Calculated properties

Within transition-state theory on rev-vdW-DF2//r2SCAN+rVV10 (no better than guessing on published processes), the initial uptake of tetrakis(dimethylamido)hafnium with no inhibitor on bare TiC(100) vs. a-HfO₂, σ(OH) = 6.7 nm⁻² (p_precursor = 10 Pa) (remark: this method missed its lab check on sticking probabilities; first steps on ideal surfaces, not a film's selectivity; one patch of a glass that a learned potential made; this approach missed its lab check on selectivity; uptake on TiC(100) may be too high) is found to have a log₁₀ of the uptake-rate ratio of TiC(100) to HfO₂ at 150 °C of 0.0.